DFT results

## potassium dimolybdate(011) surface in P-1
r²SCAN results
γ<sub>surf</sub>: 0.32 J/m²

## Li<sub>8</sub>Nb<sub>2</sub>O<sub>9</sub>(001) surface in P-1
r²SCAN results
γ<sub>surf</sub>: 0.98 J/m²

## LaPt<sub>2</sub>Si<sub>2</sub>(201) surface in P4/nmm
r2SCAN+rVV10 results
γ<sub>surf</sub>: 1.60 J/m²

## La<sub>2</sub>SnTe(001) surface in C2/c
r2SCAN+rVV10 results
γ<sub>surf</sub>: 0.68 J/m²

## TaSe<sub>4</sub>(210) surface in P4/mcc
r²SCAN results
γ<sub>surf</sub>: 0.05 J/m²

## Pa<sub>2</sub>CCl<sub>2</sub>(0001) surface in R-3m
r2SCAN+D4 results
γ<sub>surf</sub>: 0.12 J/m²

## Sb<sub>4</sub>Te<sub>3</sub>Se<sub>3</sub>(100) surface in Cm
r2SCAN+D4 results
γ<sub>surf</sub>: 0.13 J/m²

## Hf5Ge3B in P63/mcm, (21-30) surface
r²SCAN results
γ<sub>surf</sub>: 1.93 J/m²

## Mg<sub>8</sub>Cd<sub>15</sub>SnS<sub>24</sub>(010) surface in P1
r²SCAN results
γ<sub>surf</sub>: 0.35 J/m²

## Sc<sub>5</sub>Co<sub>2</sub>Ir(001) surface in I4/mcm
r²SCAN results
γ<sub>surf</sub>: 1.54 J/m²

## Ho<sub>2</sub>CdGe<sub>2</sub>(100) surface in P4/mbm
r²SCAN results
γ<sub>surf</sub>: 1.18 J/m²

## Cd2V2O7 in C2/m, (110) surface
r²SCAN results
γ<sub>surf</sub>: 0.53 J/m²

## Ti3CN2 in Immm, (103) surface
r²SCAN results
γ<sub>surf</sub>: 1.62 J/m²

## A15 V<sub>3</sub>Sb(111) surface in Pm-3n
r²SCAN results
γ<sub>surf</sub>: 2.31 J/m²

## Hg<sub>8</sub>Zn<sub>3</sub>NiTe<sub>12</sub>(10-1) surface in P1
r2SCAN+rVV10 results
remark: may be polar
γ<sub>surf</sub>: 0.40 J/m²

## AuSi(001) surface in Cmcm
r²SCAN results
γ<sub>surf</sub>: 0.92 J/m²

## Ba<sub>8</sub>Ag<sub>7</sub>CuTe<sub>8</sub>F<sub>8</sub>(114) surface in I-4m2
r2SCAN+rVV10 results
γ<sub>surf</sub>: 0.62 J/m²

## RhBiSb(001) surface in P2<sub>1</sub>/c
RPBE results
γ<sub>surf</sub>: 0.61 J/m²

## V<sub>20</sub>PdSi<sub>4</sub>C<sub>7</sub>(221) surface in Cmm2
r²SCAN results
γ<sub>surf</sub>: 2.61 J/m²

## SrZnAsF(101) surface in P4/nmm
r²SCAN results
γ<sub>surf</sub>: 0.69 J/m²

## TlMo<sub>3</sub>Te<sub>3</sub>(23-50) surface in P6<sub>3</sub>/m
r2SCAN+rVV10 results
γ<sub>surf</sub>: 0.32 J/m²

## Sc5HfN5 in C2/m, (20-1) surface
r²SCAN results
γ<sub>surf</sub>: 1.48 J/m²

## Cu<sub>5</sub>Au<sub>4</sub>Al(02-1) surface in P-1
r²SCAN results
γ<sub>surf</sub>: 1.15 J/m²

## Ge2TeSe in R-3m, (01-12) surface
r2SCAN+rVV10 results
remark: perhaps lowered by a distortion
γ<sub>surf</sub>: 0.36 J/m²

## BaPdTl(011) surface in Pbcm
r²SCAN results
γ<sub>surf</sub>: 0.55 J/m²

## Hf<sub>3</sub>SiN<sub>2</sub>(20-21) surface in P6<sub>3</sub>/mmc
PBEsol results
γ<sub>surf</sub>: 1.96 J/m²

## Ni<sub>9</sub>GaB<sub>8</sub>(011) surface in Cmcm, spin-restricted
r²SCAN results
γ<sub>surf</sub>: 2.15 J/m²

## Mo<sub>11</sub>RuSi<sub>24</sub>(011) surface in P1
r²SCAN results
γ<sub>surf</sub>: 1.78 J/m²

## Zn3TeS2 in I-4m2, (100) surface
r2SCAN+rVV10 results
γ<sub>surf</sub>: 0.51 J/m²

## WFe<sub>2</sub> Laves phase(10-12) surface
r²SCAN results
γ<sub>surf</sub>: 2.91 J/m²

## LaPd<sub>2</sub>Cu(101) surface in Pnma
r²SCAN results
γ<sub>surf</sub>: 1.16 J/m²

## Hf4NiIr in I422, (310) surface
r²SCAN results
γ<sub>surf</sub>: 2.04 J/m²